Task: estimate the HSE06 on r2SCAN+rVV10 geometries result for an AbA–CaC–BcB–CaC–AbA-stacked 5-layer MoSe2 (stacking listed bottom to top, anions in uppercase) (remark: not checked against measurements).
Answer: atom-averaged electrostatic potential of layer 2 minus that of layer 1 (counting from the bottom) 54.4 mV, atom-averaged electrostatic potential of layer 3 minus that of layer 2 (counting from the bottom) 46.7 mV, atom-averaged electrostatic potential of layer 4 minus that of layer 3 (counting from the bottom) -46.7 mV and atom-averaged electrostatic potential of layer 5 minus that of layer 4 (counting from the bottom) -54.4 mV

Task: estimate the DFT (LDA) result for 6L WS2 with layer sequence AbA–BcB–CaC–BcB–CaC–AbA (bottom to top) (stacking listed bottom to top, anions in uppercase) (remark: not checked against measurements).
Answer: atom-averaged electrostatic potential of layer 2 minus that of layer 1 (counting from the bottom) -67.1 mV, atom-averaged electrostatic potential of layer 3 minus that of layer 2 (counting from the bottom) -77.9 mV, atom-averaged electrostatic potential of layer 4 minus that of layer 3 (counting from the bottom) 76.7 mV, atom-averaged electrostatic potential of layer 5 minus that of layer 4 (counting from the bottom) -78.0 mV and atom-averaged electrostatic potential of layer 6 minus that of layer 5 (counting from the bottom) -91.3 mV

Q: What does r2SCAN+rVV10 give for a 4-layer stack of GaSe in AbbA CaaC AccA CaaC stacking (sites lettered from the bottom, anions in capitals) (remark: not checked against measurements)?
A: The atom-averaged electrostatic potential of layer 2 minus that of layer 1 (counting from the bottom) is 25.8 mV, the net electron transfer from layer 1 to the overlying layer 2 is -0.72 ×10¹² cm⁻², the atom-averaged electrostatic potential of layer 3 minus that of layer 2 (counting from the bottom) is 0.2 mV, the net electron transfer from layer 2 to the overlying layer 3 is 0.00 ×10¹² cm⁻², the atom-averaged electrostatic potential of layer 4 minus that of layer 3 (counting from the bottom) is -7.9 mV and the net electron transfer from layer 3 to the overlying layer 4 is 0.06 ×10¹² cm⁻².